r2SCAN+rVV10 gives the reaction O-H* + GaMe3 → O-GaMe2* + CH4 (first ligand exchange) on hydroxylated monoclinic HfO<sub>2</sub>(-111), with 2.3 terminal OH and 2.3 bridging OH per nm² (slab area 1.31 nm² per cell) (remark: other bonds change too) a product bond length r(Ga–O) for the newly formed bond of 1.85 angstrom.